formula  symmetry  system  theory  remark  result
Mo on Ta's site in amorphous Ir45Ta55  -  mean over sites  DFT-r2SCAN  not checked against measurements; a learned potential made the glass; only 2 sites gave a value  substitution energy (against bulk Mo and bulk Ta) 0.21 eV
elemental silicon  -  substitutional As neighboring interstitial C, charge 0, spin 1/2, about Cs symmetry, nucleus: Si with 1 C at 1.85 Å and 3 Si at 2.35 to 2.44 Å, 1.85 Å from the atom with the most spin  DFT-HSE06  sensitive to the k-mesh  net spin on the atom (in its Voronoi cell) 0.006 electrons; net s spin on the atom (in its PAW sphere) -0.004 electrons; net p spin on the atom (in its PAW sphere) -0.013 electrons; net d spin on the atom (in its PAW sphere) 0.012 electrons
polar orthorhombic (Pca21) Hf0.5Zr0.5O2 with Mg on 6.25% of the cation sites and compensating vacancies on 3.12% of the O sites  -  (001) film at +2% biaxial strain, one quasi-random Hf15Zr15Mg2O62 cell, single domain, axis 1 the long one and 3 along the polarization as counted from fluorite  DFT-PBEsol  not checked against measurements  elastic constant C44 68 GPa; elastic constant C55 61 GPa; elastic constant C66 83 GPa
In-Ga-Zn oxide (amorphous, 2:2:1 metal atomic ratio)  -  In atom (bonded to 5 O at 2.11 to 2.25 Å), defect-free, quenched sample 6  DFT-r2SCAN  such values missed their lab check, which had only other elements; a learned potential made the glass  quadrupole coupling C_Q of ¹¹⁵In -169 MHz; field-gradient asymmetry η 0.88
gaseous Ru(C12H21O)(C5Me5) (C12H21O has SMILES C=C(C=C([O-])C(C)(C)C)C(C)(C)C)  -  from the crystal with space group P212121, 4 formula units per primitive cell  rev-vdW-DF2  -  dipole moment 2.71 D; mean Ru-O bond length 2.156 Å; mean Ru-C bond length 2.203 Å
cluster of 5 Pt atoms on freestanding single-layer MoS<sub>2</sub> with one S vacancy per 16 top-layer S sites  -  lowest form found, unreacted with the surface  DFT-PBEsol  the same calculation in r2SCAN+rVV10 missed its lab check; the program warned about an electronic state  binding energy per atom against free atoms (positive if bound) 5.00 eV
AlMe3 adsorbed on fluorinated β-Ga2O3(010), with 2.9 terminal F and 8.7 bridging F per nm²  -  coverage 0.73 per nm², intact  ωB97M-V//r2SCAN+rVV10  not checked against measurements; partly dissociated, with a bond stretched by over 18%; the surface is metastable, as it has a lower form; at best metastable, as a reacted form is lower in r2SCAN+rVV10  adsorption energy (against half a free Al2Me6 molecule) -1.62 eV
amorphous phase of ZrO<sub>2</sub>  -  one N2 molecule, at one cell's bottleneck, in a ring of 6 Zr and 6 O atoms, centred 1.32 Å from the nearest atom of the undisturbed glass, closest contact N to O 2.09 Å, at the transition state  r2SCAN+rVV10  a learned potential made the glass; bonds of the glass change; for the intact gas, which may also react with the glass; a lower path may be missing  Bader charge of the molecule -0.20 e; bond length in the molecule 1.117 Å; largest displacement of an atom of the glass 1.12 Å; strain energy of the glass 3.78 eV
CH3N(CH3)CH2C(CH3)O adsorbed on Al-terminated θ-CuAl2(001)  -  -  optB88-vdW//rev-vdW-DF2  the same calculation in rev-vdW-DF2 missed its lab check on binding energies  harmonic free energy of adsorption at 10 Pa (200 °C) -1.45 eV; harmonic free energy of adsorption at 10 Pa (300 °C) -1.12 eV; harmonic free energy of adsorption at 10 Pa (400 °C) -0.80 eV
chlorine-passivated Si<sub>0.5</sub>Ge<sub>0.5</sub>(100)-2×1 surface with a single Cl bonded to every dimer atom  -  etch step (*Ge)(*Si)(*SiCl)GeCl + HCl(g) → (*Si)(*SiCl)GeCl2 + *GeH (HCl breaking the Ge-Ge back bond), at the Ge that starts bonded to Cl at 2.16, Si at 2.40, Si at 2.47 and Ge at 2.44 Å, whose 2.44 Å bond breaks, 1.22 nm² cell  rev-vdW-DF2//r2SCAN+rVV10  not checked against measurements; one random arrangement of the alloy  adsorption energy before reaction (negative if bound) -0.15 eV; reaction energy (from the separated reactants to the product) 0.54 eV
neutral aqueous hydrolysis of the Si–O linkage in a Si(NH<sub>2</sub>)<sub>2</sub>(OH)-OSiH<sub>3</sub> cluster representing silicon oxynitride  -  3 further explicit waters, in pure water, associative path  ωB97M-V/SMD//B3LYP-D4  this method missed its lab check; probably overstates the barrier, as another protonated group would leave first  Gibbs energy barrier at 25 °C (largest rise from the reactants or any minimum reached first, even off the path) 66.9 kJ/mol; log10 of the Eyring rate per bond in s⁻¹ (25 °C, in pure water) 1.1
Ru (0001), bare  -  trichloro(cyclopentadienyl)hafnium adsorbed on a full inhibitor layer of acetylacetone (enol) (bound by Hacac → C5H7O2* + ½ H2; 2.5 per nm²), less one molecule per cell,, 1.57 nm² cell  optB88-vdW//r2SCAN+rVV10  not checked against measurements  molecular adsorption energy (negative if bound) -1.24 eV
dissociation of adsorbed CH<sub>3</sub>NCCH<sub>2</sub> into adsorbed CH<sub>3</sub>N and adsorbed CH<sub>2</sub>C on the Ru/Si-terminated (110) surface of CsCl-type RuSi  -  -  r2SCAN+rVV10//rev-vdW-DF2  the same calculation in rev-vdW-DF2 missed its lab check  activation barrier from the adsorbed reactant 1.05 eV; energy of the transition state relative to the gas-phase reactant -1.04 eV
OH-terminated SiO<sub>2</sub>(101) (α-cristobalite, single silanols, 4.9 OH nm⁻²)  -  etch step (*O)2Si(OH)2 + H2O(g) → (*O)Si(OH)3 + *OH (H2O breaking the Si-O back bond; once the site has reacted with 1 H2O), 1.63 nm² cell  HSE06-D3(BJ)//r2SCAN+rVV10  -  computed gap of the thin slab with its surface states (before the step) 7.73 eV; highest occupied level of the slab (before the step, relative to vacuum) -9.36 eV; lowest unoccupied level of the slab (before the step, relative to vacuum) -1.63 eV; computed gap of the thin slab with its surface states (at the transition state) 7.47 eV; computed gap of the thin slab with its surface states (with the products adsorbed) 7.53 eV
IrAl  Pm-3m  free-standing 1.17 nm diameter [100] nanowire, 24 atoms per repeat, as Al12Ir12, 300 K, current along the wire  PBEsol + non-self-consistent spin-orbit coupling on rescaled r2SCAN geometries  not checked against measurements  ballistic conductance 12.0 G₀; ballistic conductance per cross-sectional area 0.868 ×10¹⁵ S/m²; ratio to the bulk's ballistic conductance per area 2.66; ratio to the bulk's conductivity (at the same constant relaxation time) 2.41
the gas-phase dissociation V(vinyl)Cl3⁺ (rearranged) → V(vinyl)Cl2 + Cl⁺  -  -  ωB97M-V//ωB97X-D3(BJ)  not checked against measurements; unsure, as CCSD(T) disagrees  dissociation energy at 0 K 7.65 eV